Simulation summary

Calculations on a shorted FeCAP made of (001)-oriented Pca21 Hf0.5Zr0.5O2 and Mo(110) electrodes (8 cation planes thick, ordered alloy, bcc Mo strained to fit the film, abrupt single-domain model, polarization counted from cubic fluorite, with 1/2 H added for each outermost cation at its top interface, polarized away from the top interface) with RPBE on r²SCAN+rVV10 geometries (remark: not checked against measurements) yield an electric field in the film perpendicular to the interfaces (positive in the polarisation direction) of 0.0 MV/cm.
Calculations on a shorted capacitor of polar (Pca21) Hf0.5Zr0.5O2 (001) between Ti-ended TiN(111) electrodes (8 cation planes thick, ordered alloy, rock-salt TiN strained to fit the film, abrupt single-domain model, polarization counted from cubic fluorite, with Zr in place of all the outermost cations at its top interface, polarized away from the top interface) with PBEsol on r²SCAN+rVV10 geometries (remark: not checked against measurements; the film became distorted at an interface) yield an electric field in the film perpendicular to the interfaces (positive in the polarisation direction) of -3.1 MV/cm.
With r²SCAN+rVV10, we obtain for a shorted capacitor of tetragonal (P4mm) BaTiO3 (001) on SrO-ended SrRuO3(001) and under SrO-ended SrVO3(001) (17 cation planes thick, ending in TiO2, cubic perovskite SrRuO3 and cubic perovskite SrVO3 strained to fit the film, abrupt single-domain model, polarized away from the top interface) (remark: not checked against measurements; sensitive to spin; a band edge is near the Fermi level in r2SCAN+rVV10, so carriers may spill into the film) an electric field in the film perpendicular to the interfaces (positive in the polarisation direction) of -1.1 MV/cm.
With LDA on r²SCAN+rVV10 geometries, we obtain for a short-circuited Co(0001)/wurtzite Al0.67Sc0.33N(0001)/Co(0001) capacitor (8 cation planes thick, ordered alloy with zigzag chains of the rarer cation, hcp Co strained to fit the film, abrupt single-domain model) (remark: not checked against measurements; an electrode reconstructed) an electric field in the film perpendicular to the interfaces (positive in the polarisation direction) of 0.3 MV/cm.